Simulation summary

Lu2VO5 [I-4, #82] by r2SCAN+U -> volume 12.1 Å³/atom